First-principles data

- orthorhombic La<sub>2</sub>MgBeS<sub>5</sub> (space group Cmc2<sub>1</sub>): PBE heat of formation -1.75 eV/atom
- CsTl4F5 (space group I-4): r2SCAN heat of formation -2.05 eV/atom
- ScZr2Si3 (space group P21/m): PBE heat of formation -0.90 eV/atom
- tetragonal SrN<sub>2</sub> (space group I4/mmm): r2SCAN heat of formation -0.65 eV/atom